Computed values

compound & symmetry & system & functional & surface energy [J/m²] \\
\hline
AlSrGe (11-20) & P-6m2 & 10.7 Å thick & SevenNet-l3i5 (machine-learned potential) & 0.6 \\